First-principles data

## AlN(10-10) (clean surface), reaction N2H4(g) → NH2* + NH2* (dissociative adsorption; NH2 goes to the Al atom and NH2 to the N atom) at two top atoms that face each other across a trough (bare Al and bare N), 1.23 nm² cell
HSE06-D3(BJ)//r2SCAN+rVV10 results
remark: r2SCAN+rVV10 missed its lab check on barriers
energy barrier relative to the adsorbed reactants: 2.92 eV
saddle-point energy relative to the reactant asymptote: 0.22 eV
energy barrier in the reverse direction: 2.39 eV

## ordered monolayer of NbOI2-type NbOClI with alternating Cl and I bridges whose metals pair up across Cl, in a form with the cell's two metals shifted opposite ways, on the polar form's lattice
r2SCAN+rVV10 results
remark: not checked against measurements
E_tot − E_tot(polar): 4.9 meV per 8-atom cell

## surface-hydroxylated m-HfO2(-111) (2.3 OH_t and 2.3 OH_br per nm²), Si atom (bonded to F and 3 C) of intact adsorbed SiMe3F, coverage 0.76 per nm²
PBEsol ΔSCF on r2SCAN+rVV10 geometries results
remark: not checked against measurements; at best metastable, as a reacted form is lower
core-level Si 2p3/2 binding-energy shift (relative to Si bonded to F and 3 C in gaseous SiMe3F): -0.03 eV

## tetragonal SrTiO3 (I4/mcm), Pt on Ti's site, net spin 0 μB at charge 0 and 1 μB at charge -1
DD-r2SCAN results
remark: depends on the cell's size; may include a distortion of the host itself; from an extrapolated curve; such values missed their lab check
Franck–Condon shift dFC in charge state -1, from the geometry of charge state 0: 1.36 eV
S (q = -1, from the q = 0 geometry): 39

## tetragonal HfSiO4 (hafnium orthosilicate) (I41/amd), Ti on the Hf site adjacent to a Si vacancy defect (TiHf–VSi), charge -3, spin 1/2, about Cs symmetry, nucleus: Hf with 8 O at 1.97 to 2.40 Å, 2.12 Å from the atom with the most spin
DD-PBE0 on HSE06 geometries results
remark: the isotropic part lacks core polarization
isotropic hyperfine coupling constant of ¹⁷⁷Hf: 0.08 MHz
¹⁷⁷Hf anisotropic hyperfine parameter b (A∥ = a + 2b): 1.43 MHz

## fluorinated α-Al2O3(0001) (5.1 nm⁻² terminal F, 5.1 nm⁻² bridging F), etch step *AlF2 + *O + HF(g) + H2O(g) → *AlF2-F + *O-H + H2O(g) (HF splitting its H-F bond over AlF2 and O, with H2O as the proton's relay), 1.37 nm² cell
r2SCAN+rVV10 results
remark: not checked against measurements; other bonds change too; the product isn't quite the equation's
E_rxn (non-interacting products minus non-interacting reactants): -0.46 eV
energy of the adsorbed products relative to the separated reactants: -1.68 eV

## surface reaction Mo(NH3)P(PF3)4(ads) → Mo(NH3)(PF3)4(ads) + P(ads) on the Mo/N-terminated (001) plane of β-Mo2N
r2SCAN+rVV10//rev-vdW-DF2 results
remark: this method puts whole depositions too far uphill
reaction energy at infinite separation of the adsorbed species: -0.15 eV

## gaseous MoCl(NCMe)2, name: bis(acetonitrile)chloromolybdenum
binary-encounter-Bethe (BEB) theory on Hartree-Fock orbitals with an ωB97M-V threshold results
remark: not checked against measurements
maximum total EI cross section: 19.4 Å²

## GaAs(110), clean surface, band of the As-Si stretch of Si bonded to As and three C (one mode per cell) at the reacting site after the step SiMe3(NMe2) → SiMe3* + NMe2*, 1.4 nm² cell
r2SCAN+rVV10 results
remark: the product may have lower forms
ω_harm: 337 cm⁻¹
harmonic frequency ω of the deuterated analog (D for H): 317 cm⁻¹

## gaseous Zr(SiH3)(NMe2)3⁻, doublet, anion of: tris(dimethylamido)(silyl)zirconium
ωB97X-D3(BJ) results
maximum N-Zr-Si angle: 114 °

## clean α-MoO3(010), ligand transfer O* + WOF4 → O-WOF3* + F*, which hands F to a top Mo atom (originally bonded to 6 O), 1.29 nm² cell
HSE06-D3(BJ)//r2SCAN+rVV10 results
remark: not checked against measurements; the slab may be too thin
E_ads before reaction (negative = bound): -0.63 eV
energy of the product relative to the separated reactants: 0.45 eV
best-site reaction energy, ΔEr, with the separated reactants as the zero of energy: 0.21 eV

## an extra Mo atom in amorphous ZrO2, charge +2, mean over cells' lowest sites
r²SCAN results
remark: a learned potential made the glass; charge or spin leaves the guest in some cells
QB(Mo): 1.72 e
total magnetic moment: 2 Bohr magnetons

## reaction iPr-dad* → CH3CH(CH3)NCHCH* + CH3CH(CH3)N* on Al-terminated NiAl(100), iPr-dad: 1,4-diisopropyl-1,4-diazabutadiene
optB88-vdW//rev-vdW-DF2 results
remark: not checked against measurements
reaction energy at infinite separation of the adsorbed species: -0.82 eV

## interstitial Cl near the interface of amorphous HfO2 on amorphous In3GaZn2O8, 0.3 Å into the amorphous In3GaZn2O8 from interface 2, bonded to 1 O + 1 Zn at charge +1, bonded to 2 Hf + 1 Zn at charge -1
TASK results
remark: one site in one model; a metastable level in HSE06; the glass itself may hold the carrier; includes a wider rearrangement of the stack; not converged with the cell's size; the same calculation in HSE06 missed its lab check
thermodynamic transition level ε(+1/0) relative to the valence band maximum of amorphous In3GaZn2O8: 0.81 eV

## dissociation of adsorbed AlHBr2 into AlHBr* and Br* on Al-terminated ZrAl3(110) (D0₂₃ structure)
rev-vdW-DF2 results
d(Al–Br) at the transition state for the bond being cleaved: 2.95 Å
ν‡ (magnitude of the imaginary frequency, fixed slab): 51 cm⁻¹
net Bader charge of the adsorbate at the transition state: -1.31 e
ZPE(TS) − ZPE(reactant state): -0.01 eV

## initially clean Al(111) with 7.3 Cl atoms added per nm², recoil ejection of Cl from the surface, kick along the outward normal to the Cl atom, which has 1 Cl-Al bond to the surface and is outermost, 0.83 nm² cell at 0 K, one trajectory after a recoil of 6.661 eV
r2SCAN molecular dynamics results
E⊥(Cl) at t = 9.02 fs: 5.54 eV
E⊥(Cl) at t = 19.54 fs: 3.98 eV
E⊥(Cl) at t = 32.09 fs: 2.72 eV
E⊥(Cl) at t = 44.57 fs: 1.99 eV
E⊥(Cl) at t = 62.09 fs: 1.48 eV
E⊥(Cl) at t = 78.56 fs: 1.23 eV

## monoclinic zirconium dioxide (P21/c), Si on the Zr site adjacent to an O interstitial (Si_Zr–O_i), charge +1, spin 1/2, about C1 symmetry, nucleus: Zr with 7 O at 2.06 to 2.25 Å, 3.01 Å from the atom with the most spin
r2SCAN on HSE06 geometries results
spin-up minus spin-down electron count in the atom's Voronoi cell: 0.001 electrons

## hexagonal La2O3 (P-3m1), interstitial O, net spin 1 μB at charge -1 and 0 μB at charge -2
DD-r2SCAN results
remark: one charge is never the lowest (negative U); the host also self-traps holes; such values missed their lab check
vertical transition energy for radiative hole capture, initial charge state -2: 0.90 eV
E_abs for hole photoemission to the valence band from q = -1 (vertical): 3.57 eV

## gaseous TeMe, name: methyltellurium
binary-encounter-Bethe (BEB) theory on G0W0 levels//ωB97X-D3(BJ) results
remark: not checked against measurements
electron-impact total ionization cross section (TICS) at 8 eV: 0.00400 Å²
electron-impact total ionization cross section (TICS) at 10 eV: 0.737 Å²
electron-impact total ionization cross section (TICS) at 12 eV: 1.71 Å²
electron-impact total ionization cross section (TICS) at 15 eV: 3.13 Å²
electron-impact total ionization cross section (TICS) at 20 eV: 5.28 Å²
electron-impact total ionization cross section (TICS) at 30 eV: 7.81 Å²

## Rh(CH2CHCH2)(CO)2(ads) → Rh(CH2CCH2)(CO)2(ads) + H(ads) on Si-terminated RhSi(011), MnP structure with axes b < a < c, at an Cl precoverage of 7.6 nm⁻², 1.58 nm² cell
harmonic transition-state theory on r2SCAN+rVV10//rev-vdW-DF2 results
remark: the same calculation in rev-vdW-DF2 missed its lab check on clean surfaces' barriers; the layer rearranges into a higher form than its reference, and a lower one may exist; the barrier may be too low, as DFT didn't follow the whole path; may be too fast, as any rise to the separated fragments isn't counted
log10(kf/s⁻¹) at 200 °C: 4.3
log10(kf/s⁻¹) at 300 °C: 6.1
log10(kf/s⁻¹) at 400 °C: 7.4
log10 of the reactive sticking coefficient at 300 °C, neglecting site blocking by the layer: -2.4

## gaseous Zr(SH), name: (sulfanyl)zirconium
CCSD(T)//ωB97X-D3(BJ) results
remark: not checked against measurements; a ground state's spin is unsure; the neutral has a lower form; this method's vertical and adiabatic electronic energies are in an impossible order, so at least one is poor
adiabatic electron affinity (rearranged anion): 3.01 eV

## ferroelectric o-phase (Pca21) Hf0.5Zr0.5O2 (001) layer between two grounded Cr (110) contacts, 8 cation planes thick, ordered alloy, bcc Cr strained to fit the film, abrupt single-domain model, polarization counted from cubic fluorite, polarized from bottom to top, with one O moved from the film's outermost layer into the electrode at the bottom interface, one per 79 Å², neutral cell, planes counted from the interface that the polarization points away from
r2SCAN+rVV10 results
remark: not checked against measurements; the electrode is strained by up to 5.4%
average cation Bader charge in cation layer 1: 2.38 e
average cation Bader charge in cation layer 2: 2.66 e
average cation Bader charge in cation layer 3: 2.67 e
average cation Bader charge in cation layer 4: 2.67 e
average cation Bader charge in cation layer 5: 2.67 e
average cation Bader charge in cation layer 6: 2.67 e

## polar orthorhombic (Pca21) Hf0.5Zr0.5O2 with Be on 3.12% of the cation sites and compensating vacancies on 1.56% of the O sites, (001) film at +2% biaxial strain, one quasi-random Zr16Hf15BeO63 cell, uniform polarization reversal with oxygen crossing the cation planes, through Pbcm
LDA results
remark: not checked against measurements
energy barrier to polarisation reversal, ΔEb: 138.1 meV per formula unit
ΔE between final and initial polarization states, E_final − E_initial, with dopants kept on their original sites: 0.2 meV per formula unit
c-axis spontaneous polarization, half the polarization change on switching: 71.8 μC cm⁻²

## initially clean Mo(100) with 1.3 N atoms added per nm², recoil ejection of Mo from the surface, kick along the outward normal to the Mo atom, which has 9 Mo-Mo and 1 Mo-N bonds to the surface and lies 0.60 Å below the highest atom, 0.79 nm² cell at 0 K
r2SCAN+rVV10 on r2SCAN geometries results
remark: the same calculation in r2SCAN missed its lab check on differences between elements' cohesive energies; r2SCAN probably overstates the slab's magnetism
rigid dissociation energy for loss of neutral Mo (no atoms relaxed): 6.90 eV

## one Sn atom on free-standing monolayer 1H-MoS2 with two S vacancies, one in each face and as close as they can be, at the transition state for passing through
r2SCAN+rVV10 results
perpendicular distance from the mid-plane of the sheet: 0.99 Å
Hirshfeld spin moment of Sn: 0.00 Bohr magnetons

## BN (F-43m), La on B's site, charge +2, no free-carrier scattering
HSE06 (partly with r2SCAN force constants) + T-matrix and Boltzmann transport results
remark: the same calculation in r2SCAN missed its lab check on dopants that give free carriers; the defect's scattering is probably a little low; from a small supercell, whose images affect the defect strongly
defect density threshold for 10% suppression of κph at T = 300 K: 1.8e+18 per cm³
defect density threshold for 50% suppression of κph at T = 300 K: 3.2e+19 per cm³

## a single Co adatom on Ru(0001) with Bi in a quarter of its top layer
GGA-PBEsol results
remark: not checked against measurements; the adatom is metastable, as it's lower once it enters or rearranges the surface; the clean slab's structure differs between functionals; the added element's arrangement is assumed
minimum activation energy for surface diffusion by hopping: 0.953 eV
exchange-mechanism migration barrier of the adatom at the surface: 0.755 eV

## amorphous In-Zn mixed oxide with a molar In-to-Zn ratio of 1:2, O atom (bonded to 2 In and 2 Zn; 3.03 Å from the defect) at an O vacancy holding two H (charge 0; as two H on metals; the missing O was bonded to 1 In and 3 Zn; nearest metals Zn at 1.8 Å, In at 1.8 Å, Zn at 2.2 Å, Zn at 2.7 Å and In at 3.2 Å)
HSE06 on r2SCAN geometries results
remark: such values missed their lab check; a learned potential made the glass
oxygen-17 quadrupolar coupling C_Q: 2.41 MHz

## monoclinic InGaZnO4 (IGZO) (P2/m), Hf on the In site adjacent to a Ga vacancy defect (HfIn–VGa), with its cations ordered, on the In site with 6 O neighbours at a mean 2.19 Å, net spin 2 μB at charge 0 and 1 μB at charge -1
HSE06 results
remark: one charge is never the lowest (negative U); such values missed their lab check
Franck–Condon shift dFC in charge state 0, from the geometry of charge state -1: 0.84 eV
S (q = 0, from the q = -1 geometry): 28
effective mode energy in charge state 0, one-dimensional 0/-1 configuration coordinate: 24 meV
Franck–Condon shift dFC in charge state -1, from the geometry of charge state 0: 1.18 eV
S (q = -1, from the q = 0 geometry): 35
effective mode energy in charge state -1, one-dimensional 0/-1 configuration coordinate: 29 meV

## W adatom on Si-terminated tetragonal WSi2(112) at an initial I coverage of 4.8 nm⁻², 1.24 nm² cell
RPBE//rev-vdW-DF2 results
remark: the same calculation in rev-vdW-DF2 missed its lab check on clean surfaces
formation energy with respect to W(s): 0.35 eV
change in adsorption energy relative to the clean surface (positive = weaker binding): -0.96 eV

## Si on Ga's site with added H near the interface of SiO2 on the polar faces of GaN, 3.3 Å into the GaN from interface 1, the Ga face, (0001), of GaN against SiO2
HISS results
remark: one site in one model; not checked against measurements
ΔE_rxn for passivation at EF = (EC + EV)/2 of GaN (molecular H2 reservoir, negative = exothermic): 0.64 eV

## O-deficient, Eu-doped monoclinic ZrO2 (P21/c), 6.25% of cation sites holding Eu and 1.56% of O sites empty for charge neutrality, stress-free, one quasi-random Zr30Eu2O63 cell
LDA results
remark: not checked against measurements
pseudocubic short-axis length: 5.128 Å
length of the middle pseudocubic axis: 5.187 Å
maximum pseudocubic lattice parameter: 5.277 Å